trigonal Au2 Co1 In1 Pd1 in P3m1, No. 156, +2% [0001] uniaxial strain by PBEsol -> density of states within about 0.4 eV of the Fermi energy 0.938 states/eV per atom, maximum site-projected spin moment 1.867 μ_B, energy relative to the unstrained structure 3.222 meV atom⁻¹, axial stress under uniaxial loading (tensile positive) 2.734 GPa